Simulation summary

Compound & Symmetry & Case & Method & Remark & Result \\
\hline
amorphous SiO$_{2}$ with a surface OH density of 4.1 nm⁻² & - & band of the bend of OH bonded to Hf and Si (the higher in wavenumber of 2 such; one mode per cell) at the reacting site before the step (O)2HfCl2* + H2O → (O)2HfCl(OH)* + HCl (earlier: HfCl4 binds at O-H and loses Cl as HCl, then the grafted group loses Cl as HCl to another O-H), 1.5 nm² cell & GGA-PBEsol & not checked against measurements; one small patch, and a learned potential made the glass; rough, from few k-points & infrared band strength per cell, summed over the two in-plane axes 710 km/mol \\
zinc-blende gallium arsenide & - & magnesium on the gallium site paired with tellurium on the arsenic site, charge 0 & r²SCAN & such values missed their lab check, which had only other elements; one k-point can split like atoms by about 0.3 eV & initial-state chemical shift of the Ga 2p binding energy with respect to the defect-free host, averaged over 3 atoms located 3.3 Å from the center of the defect 0.23 eV; initial-state chemical shift of the Ga 2p binding energy with respect to the defect-free host, averaged over 2 atoms located 4.2 Å from the center of the defect -0.07 eV; initial-state chemical shift of the Ga 2p binding energy with respect to the defect-free host, averaged over 3 atoms located 5.0 Å from the center of the defect -0.11 eV \\
β-gallium oxide & - & beryllium on the gallium site paired with lithium on the gallium site, in its lowest form at each charge & DD-r2SCAN & not checked against measurements & defect relaxation volume in charge state -1 at E$_{F}$ = E$_{VBM}$ 0.2 Å^3; charge-state -1 relaxation volume, Fermi level pinned to the conduction band edge -7.0 Å^3; sensitivity of the defect formation energy to biaxial tensile strain in the (001) plane, charge state -1, electron chemical potential at the VBM -4 meV/%; formation energy change per unit tensile strain under [100] uniaxial stress, q = -1, E$_{F}$ at the valence band maximum 14 meV/% \\
tetragonal Os$_{2}$Al$_{3}$ & No. 139 & freestanding [100]-oriented nanowire, 0.63 nm in diameter,, 7 atoms per repeat, as Al4Os3 & r²SCAN & magnetic here, unlike the bulk, perhaps spuriously; functionals differ widely on its moments; another spin state competes & density of states at the Fermi level 0.480 states/(eV atom) \\
SiO2 on Si(111) & - & Si atom (bonded to 1 H at 1.70 Å and 4 Si at 2.33 to 2.53 Å; bonded to the added H; 7.9 Å into the Si from the interface) at interstitial H (charge -1; 8.5 Å into the Si from the interface) in a stack & PBEsol ΔSCF on HSE06 geometries & atoms' shifts narrowly missed their lab check; one small model of the interface; the frozen core made Si's shifts 12% too large in test molecules & E$_{B}$(Si 2p, with defect) − E$_{B}$(Si 2p, same atom without defect) -0.46 eV; contribution of initial-state effects to the silicon 2p XPS shift compared with the same atom without the defect -0.47 eV; screening part of the defect-induced Si 2p core-level shift (same atom, with vs. without the defect) 0.01 eV \\
homogeneous gas-phase protolytic reaction between In(OH)Cl$_{2}$ and H$_{2}$O producing In(OH)$_{2}$Cl and HCl & - & - & PW6B95-D3(BJ)//ωB97X-D3(BJ) & - & ΔH of reaction at 298 K 81.9 kJ mol⁻¹ \\
gaseous CI3 & - & name: triiodomethyl radical & G0W0@ωB97X-D3(BJ)//ωB97X-D3(BJ) & not checked against measurements & IE of occupied level 7, numbered from the top with degenerate levels merged 13.6 eV; IE of occupied level 8, numbered from the top with degenerate levels merged 17.3 eV; IE of occupied level 9, numbered from the top with degenerate levels merged 18.0 eV; IE of occupied level 10, numbered from the top with degenerate levels merged 21.8 eV; IE of occupied level 11, numbered from the top with degenerate levels merged 24.2 eV; IE of occupied level 12, numbered from the top with degenerate levels merged 24.7 eV \\
(111) surface of platinum with 25% of its fcc hollows occupied by oxygen in a 2×2 superstructure & - & surface Pt atom (bonded to 9 Pt, and to C of the adsorbate; 1.0 Å below the adsorbate-free surface's top heavy atom; one of 2 alike) beside the adsorbed product of the step Pt(MeCp)Me3 → C9H15Pt* + H* (Pt(MeCp)Me3 dissociates at a C-H bond of the ring's methyl), coverage 0.94 per nm² & r2SCAN+rVV10 & the program warned about the relaxation's electronic state; the product may have lower forms & shortest Pt–Pt bond 2.74 Å; largest bonded Pt–Pt distance 2.87 Å; Pt(surface)-C(adsorbate) bond distance 2.20 Å \\
amorphous oxide with a metal composition of In:Ga:Zn = 2:1:1 & - & O atom (bonded to 3 In and 1 Zn; 3.81 Å from the defect) at interstitial H (charge -1; as a hydroxyl; nearest metals Ga at 2.2 Å, Zn at 2.3 Å, In at 2.4 Å, In at 3.0 Å and In at 3.0 Å) & HSE06 on r2SCAN geometries & such values missed their lab check; a learned potential made the glass; it may ionize in a larger cell; metals trap two of the electrons, and in HSE06 such forms are almost never as stable as charge +1 & NQCC C_Q for ¹⁷O -3.66 MHz \\
the reaction Al(C2H5)3F* + RuF4* → Al(C2H5)2F* + Ru(C2H5)F4* on Al/Ru-terminated RuAl(110) & - & - & harmonic transition-state theory on optB88-vdW//rev-vdW-DF2 & the same calculation in rev-vdW-DF2 missed its lab check on barriers; the barrier may be far too high, as the path may not begin at the reactant's lowest pose; the path's real top is probably higher; only an estimate, as no saddle converged; further bonds break past the saddle & log10 of the site-normalized backward rate constant in s⁻¹ at unit coverages, 300 °C -5.8 \\
clean (110) surface of In$_{0.5}$Ga$_{0.5}$As & - & surface In atom (bonded to 3 As, and to Cl of the adsorbate; 0.3 Å below the adsorbate-free surface's top heavy atom) beside reacted HCl (split into Cl (on In) and H (on As)), coverage 0.69 per nm² & PBEsol ΔSCF on r2SCAN+rVV10 geometries & its lab check passed, but had no case like this; the alloy is an ordered stand-in; other products may be lower & binding energy offset of the indium 3d5/2 photoemission peak from the substrate's own peak -0.18 eV \\
non-crystalline In-Zn oxide of metal composition In:Zn = 1:3 & - & O atom (bonded to 4 Zn; 3.90 Å from the defect) at an O vacancy holding one H (charge +1; as H on metal; the missing O was bonded to 1 In and 3 Zn; nearest metals In at 1.8 Å, Zn at 2.1 Å, Zn at 2.2 Å, Zn at 2.2 Å and In at 3.3 Å) & r²SCAN & not checked against measurements; a learned potential made the glass; without the cell's charged background, about 0.2 eV higher per unit of positive charge; with the core hole its sign may differ & ΔE$_{B}$(O 1s, initial state) with respect to the pristine-film O average -0.73 eV; O 1s binding energy shift without final-state effects, relative to the same atom in the absence of the defect -0.14 eV \\